Simulation summary

NiCoLa2 (No. 160) was studied in WC, where its DOS within ~0.2 eV of EF equals 1.198 states/eV per atom.
ScAg3F2Cl4 (No. 139) was studied in PBE, where its formation energy from the elements equals -1.44 eV atom⁻¹.
Nb3HfO8 (No. 47) (+1.6% isotropic strain within the (001) plane) was studied in MACE-MPA-0 (machine-learned potential), where its volume per atom equals 12.7 Å³ per atom.
Within PBE, zinc-blende GaSb (F-43m) (+2% uniaxial strain along [111]) is found to have a strain energy of 2.904 meV/atom and a stress along the uniaxial loading direction (positive for tension) of 1.680 GPa.